At the rev-vdW-DF2 level, the reaction NiHCl* → NiCl* + H* on Al/Ni-terminated NiAl(110) shows a transition-state Ni–H bond length for the bond being broken of 2.29 Å, a transition-state imaginary-mode wavenumber with immobile slab atoms, sign dropped of 392 1/cm, a net atomic Bader charges summed over the adsorbate in the transition state of -1.37 e and a ZPE correction to the forward barrier of -0.06 eV.